[MACE-MPA-0 (machine-learned potential)] HfMoCN (P3m1), point defect Ti_Hf, 1 in 9: substitution energy = -0.06 eV
[r²SCAN+rVV10] full-Heusler LiPd₂Ge, point defect Au_Pd, 1 in 16 (remark: doubtful: it includes the strain energy of another functional's geometry): substitution energy = 0.76 eV
[DFT-LDA] Ga2PAs (Pm), S substituting for As (site 1 of 3), 1 in 6 (remark: doubtful: it includes the strain energy of another functional's geometry): substitution energy = 0.10 eV
[DFT (PBE)] MoWO₆ (P4mm), point defect Nb_Mo, 1 in 4: substitution energy = -0.81 eV
[DFT (r2SCAN)] Al₂GaN₃ (I4/mmm), point defect O_N (next to 2 Al and 4 Ga), 1 in 15 (remark: doubtful: it includes the strain energy of another functional's geometry): substitution energy = -0.46 eV
[PW91] Cu₂WP₂Cl₂, point defect Ta_W in a sheet, 1 in 4 (remark: doubtful: it includes the strain energy of another functional's geometry): substitution energy = -1.00 eV
[PET-OMat-S+D3(BJ) (machine-learned potential)] Rb₂MnS₂ (Ibam), point defect Cu_Mn, 1 in 6 (remark: not the ground state): substitution energy = 0.69 eV
[DFT (PBE)] Be₃ZnO₃Se (Pm), point defect Cu_Zn, 1 in 4 (remark: doubtful: it includes the strain energy of another functional's geometry): substitution energy = 0.89 eV
[DFT (PBEsol)] PtNiAl₃ (Cm), point defect Zn_Al (next to 6 Al, 2 Ni and 3 Pt), under -0.5% of biaxial strain in the (11-20) plane, 1 in 18: substitution energy = 0.87 eV
[DFT (PBE)] Y₅Ir₃ (P4/ncc), point defect La_Y (10-fold site), 1 in 20: substitution energy = 0.50 eV
[PET-OMat-S (machine-learned potential)] MgZn2O3 (P3m1), Al substituting for Zn (site 4 of 4), 1 in 12: substitution energy = -2.53 eV
[DFT (PBE)] Y₃ScCu₄ (Im3̄m), point defect Sr_Sc, 1 in 4: substitution energy = 0.54 eV